compound  system  method  remark  bonded Ti–H distance [Å]  minimum Ti–N bond length [Å]  longest Ti–N bond [Å]
clean TiN(100) slab  surface Ti atom (bonded to H and 5 N; 0.1 Å above the adsorbate-free surface's top heavy atom) beside the adsorbed product of the step N2H4 → NHNH2* + H* (N2H4 dissociates at a bond to H), coverage = 0.86/nm2  r2SCAN+rVV10  the program warned about the relaxation's electronic state; the product may have lower forms  1.78  2.11  2.21